With SevenNet-l3i5 (machine-learned potential), we obtain for a neutral missing Ta atom (V_Ta) (site 1 of 2) in Ta2WMoP4 (space group #38) (24-atom supercell, referenced to the pure elements) a formation energy E$_{f}$ of 2.47 eV.

Calculations on P$_\text{B}^{0}$ (next to 5 B and 1 P) in boron subphosphide (B$_{6}$P) (space group R-3m) (28-site supercell, μ_P at the P-rich limit) with LDA (remark: doubtful: it includes the strain energy of another functional's geometry) yield a formation energy E$_{f}$ of 4.50 eV.

Calculations on Zn$_\text{Se}^{0}$ (site 3 of 3) in Zn$_{4}$TeSe$_{3}$ (space group R3m) (32-atom simulation cell, with respect to the elemental phases) with PBEsol (remark: doubtful) yield a formation energy E$_{f}$ of 3.77 eV.

With PBEsol, we obtain for a neutral O vacancy in ferroelectric LiTaO3 (space group R3c) (40-atom cell, from the pure elements) (remark: doubtful: it includes the strain energy of another functional's geometry) a formation energy E$_{f}$ of 6.59 eV.

With PET-OMat-S (machine-learned potential), we obtain for a neutral Ge-on-Si antisite in Ge5Si (space group Cm) (under +1.5% of biaxial strain in the (11-20) plane ({110} on the underlying cubic axes), 24-atom cell, Ge-rich) a formation energy E$_{f}$ of -0.01 eV.

With r²SCAN, we obtain for Cu$_\text{i}^{0}$ in MoSi$_{3}$C$_{4}$ (space group P3m1) (32-atom simulation cell, with respect to the elemental phases) (remark: doubtful: it includes the strain energy of another functional's geometry) a formation energy E$_{f}$ of 2.94 eV.

Calculations on a neutral Eu vacancy in EuB6 (space group Pm-3m) (28-atom cell, Eu-rich) with SevenNet-l3i5 (machine-learned potential) yield a formation energy E$_{f}$ of 4.97 eV.

Calculations on O$_\text{i}^{0}$ in Al$_{3}$GaN$_{4}$ (space group Pm-3m) (32-atom simulation cell, with respect to the elemental phases) with optB88-vdW (remark: doubtful: it includes the strain energy of another functional's geometry) yield a formation energy E$_{f}$ of 1.77 eV.

With rSCAN, we obtain for Si$_\text{Ge}^{0}$ in GeSi$_{3}$ (space group P3m1) (36-site supercell, μ_Ge at the Ge-rich limit) (remark: doubtful: it includes the strain energy of another functional's geometry) a formation energy E$_{f}$ of -0.11 eV.

With PBEsol, we obtain for V$_\text{Si}^{0}$ (next to 2 Co, 2 Ni and 6 Si) in CoNi$_{3}$Si$_{8}$ (space group Cmmm) (24-atom simulation cell, with respect to the elemental phases) a formation energy E$_{f}$ of 1.88 eV.

Calculations on a neutral As-on-N antisite (site 3 of 4) in Ga5AlN4As2 (space group P3m1) (36-atom cell, from the pure elements) with MACE-MPA-0 (machine-learned potential) yield a formation energy E$_{f}$ of 1.81 eV.

Calculations on a neutral Ti interstitial in Y3Ti3Al2C2 (space group P4mm) (30-atom cell, from the pure elements) with r²SCAN yield a formation energy E$_{f}$ of 1.10 eV.